Crystal & Functional & Result \\
\hline
Cu Σ5(210) GB with B_i (site 1) + H_i (site 2) & PET-MAD (a learned potential) & grain boundary segregation energy per defect -0.61 eV; grain boundary excess energy -0.397 J m-2; excess volume V$_{ex}$ 0.765 Å \\
a Σ7(123) grain boundary in W with O for its roomy atom & PET-MAD (a learned potential, grain ang: 16, relaxed ang: 12) & grain boundary segregation energy per defect -3.75 eV; excess volume V$_{ex}$ 0.574 Å \\
Cl-doped Ir Σ11(113) grain boundary with one loose-site substitution per 2-fold cell & PET-MAD (a learned potential) & grain boundary segregation energy per defect -0.644 eV; grain boundary excess energy 0.0315 J m-2; excess volume V$_{ex}$ 0.844 Å \\
a Σ13(510) grain boundary in W with B in hole 1 and H in hole 3 & PET-MAD (a learned potential) & grain boundary segregation energy per defect -2.41 eV; excess volume V$_{ex}$ 0.385 Å \\
Σ13(510) boundary of W with Si segregated to both interstitial position 1 and the compact substitutional site & PET-MAD (a learned potential) & grain boundary segregation energy per defect -1.41 eV; excess volume V$_{ex}$ 1.05 Å \\
a Σ11(113) grain boundary in Rh with F in hole 1 and F for its roomy atom & r2SCAN (our DFT code, relaxing) & grain boundary segregation energy per defect -2.36 eV; grain boundary excess energy -5.81 J m-2; excess volume V$_{ex}$ 1.91 Å; specific resistance γ$_R$ 1.498 fΩ m² \\
Σ3 (111) twin boundary in iridium with carbon replacing the host atom at the crowded site & PET-MAD (a learned potential) & grain boundary segregation energy per defect -1.07 eV; grain boundary excess energy -2.61 J m-2; excess volume V$_{ex}$ 1.22 Å \\
(10$\bar{1}$1) GB in Ru modeled in a 2-fold cell with one atom missing at the spacious site and another at the tight site & r2SCAN & grain boundary segregation energy per defect -0.398 eV; excess volume V$_{ex}$ 0.730 Å; specific resistance γ$_R$ 0.8623 fΩ m² \\
Σ7(0001) twist GB in ruthenium containing interstitial carbon at site 2 & PET-MAD (a learned potential) & grain boundary segregation energy per defect -0.471 eV; excess volume V$_{ex}$ 0.226 Å \\
doubly S-substituted Mo Σ3(110) twist grain boundary (loose and tight sites) & PET-MAD (a learned potential, grain ang: 16, relaxed ang: 11) & grain boundary segregation energy per defect -1.33 eV; grain boundary excess energy -1.37 J m-2; excess volume V$_{ex}$ 1.08 Å \\
a Σ13(510) grain boundary in Cu, second form, with its roomy atom taken out and its tight atom taken out & PET-MAD (a learned potential) & grain boundary segregation energy per defect -1.07 eV; grain boundary excess energy 1.15 J m-2; excess volume V$_{ex}$ 0.218 Å \\
Σ11(113) boundary in Ir with one N interstitial (site 1) per 2-fold supercell & LDA (Quantum ESPRESSO, on a learned potential's structure) & grain boundary segregation energy per defect 0.335 eV; grain boundary excess energy 0.874 J m-2 \\
a Σ9(221) grain boundary in Mo with O in hole 1 & r2SCAN & grain boundary segregation energy per defect -2.39 eV; grain boundary excess energy 0.992 J m-2; excess volume V$_{ex}$ 0.448 Å; specific resistance γ$_R$ 1.091 fΩ m² \\
(20$\bar{2}$3) grain boundary in Ru with interstitial F at site 1 & PET-MAD (a learned potential) & grain boundary segregation energy per defect -2.48 eV; grain boundary excess energy 0.203 J m-2; excess volume V$_{ex}$ 0.512 Å \\
Σ3(111) tungsten grain boundary modeled in a 3-fold supercell with an interstitial boron impurity at site 1 & r2SCAN (our DFT code, relaxing) & grain boundary segregation energy per defect -3.18 eV; grain boundary excess energy 1.64 J m-2; excess volume V$_{ex}$ 0.409 Å \\
Σ13(320) grain boundary in Cu with S in hole 1 and S for its roomy atom, in a 2-fold cell & PET-MAD (a learned potential) & grain boundary segregation energy per defect -0.727 eV; excess volume V$_{ex}$ 0.929 Å \\
Σ = 19 (331) boundary in rhodium with hydrogen occupying interstice 2 and silicon substituting for the small-volume boundary atom & r2SCAN (our DFT code, on a learned potential's structure, mesh ang: 48) & grain boundary segregation energy per defect -0.0469 eV \\
a Σ5(310) grain boundary in Cu with C in hole 2 and its roomy atom taken out & PET-MAD (a learned potential) & grain boundary segregation energy per defect -0.0310 eV; grain boundary excess energy 1.84 J m-2; excess volume V$_{ex}$ 1.13 Å \\
Σ3(111) grain boundary in Mo with O in hole 1 and S in hole 3 and its roomy atom taken out & r2SCAN (our DFT code, on a learned potential's structure, mesh ang: 32) & grain boundary segregation energy per defect -2.45 eV; grain boundary excess energy -1.88 J m-2 \\
Σ3(112) boundary in molybdenum containing an interstitial carbon impurity at site 1 & PET-MAD (a learned potential, grain ang: 20, relaxed ang: 14) & grain boundary segregation energy per defect -1.34 eV; grain boundary excess energy -1.17 J m-2; excess volume V$_{ex}$ 0.459 Å \\
Σ3(112) boundary in iridium containing an interstitial oxygen impurity at site 1 & PET-MAD (a learned potential) & grain boundary segregation energy per defect -1.57 eV; excess volume V$_{ex}$ 0.564 Å \\
a (10-13) grain boundary in Ru with O for its tight atom & PET-MAD (a learned potential) & grain boundary segregation energy per defect -0.354 eV; excess volume V$_{ex}$ 0.623 Å \\
Ru (10$\bar{1}$2) GB with interstitial S (site 2, 2× supercell) & r2SCAN & grain boundary segregation energy per defect -1.34 eV; grain boundary excess energy 0.375 J m-2; excess volume V$_{ex}$ 0.469 Å; specific resistance γ$_R$ 0.5637 fΩ m² \\
Σ11(113) grain boundary in Cu with C in hole 1 and O in hole 3, in a 4-fold cell & PET-MAD (a learned potential) & grain boundary segregation energy per defect -0.219 eV; grain boundary excess energy 0.178 J m-2; excess volume V$_{ex}$ 0.450 Å \\
Σ5(310) grain boundary in tungsten with boron occupying interstice 1 and silicon replacing the host atom at the spacious site & PET-MAD (a learned potential) & grain boundary segregation energy per defect -1.63 eV; excess volume V$_{ex}$ 1.42 Å \\
Σ27(115) CSL boundary in cobalt with interstices 1 and 3 each occupied by H and the tight-site host atom replaced by Si & r2SCAN (VASP) & grain boundary segregation energy per defect -0.199 eV; grain boundary excess energy 0.559 J m-2 \\
W Σ5(310) GB (2× cell) with Cl_i (site 1) + S_W (loose site) & r2SCAN & grain boundary segregation energy per defect -2.61 eV; excess volume V$_{ex}$ 1.16 Å; specific resistance γ$_R$ 1.894 fΩ m² \\
Σ27(115) grain boundary in Cu with Si at interstitial site 1 and H at interstitial site 2 & r2SCAN (our DFT code, relaxing) & grain boundary segregation energy per defect 0.0619 eV; grain boundary excess energy 0.923 J m-2; excess volume V$_{ex}$ 1.07 Å; specific resistance γ$_R$ 0.4199 fΩ m² \\
Σ13(510) grain boundary in Mo with a vacancy at the loose site & PET-MAD (a learned potential) & grain boundary segregation energy per defect 0.399 eV; grain boundary excess energy 3.60 J m-2; excess volume V$_{ex}$ 0.884 Å \\
a Σ11(332) grain boundary in Cu with P in hole 1 & PET-MAD (a learned potential, grain ang: 18, relaxed ang: 14) & grain boundary segregation energy per defect -0.312 eV; grain boundary excess energy 0.59 J m-2; excess volume V$_{ex}$ 0.585 Å \\
a Σ3 twist (110) grain boundary in Mo with F for its tight atom & PET-MAD (a learned potential) & grain boundary segregation energy per defect -1.80 eV; excess volume V$_{ex}$ 0.675 Å \\
Mo Σ3(112) GB with interstitial C (site 1) and substitutional S (small-volume site) in a 2× supercell & PET-MAD (a learned potential) & grain boundary segregation energy per defect -0.876 eV; grain boundary excess energy -0.567 J m-2; excess volume V$_{ex}$ 0.860 Å \\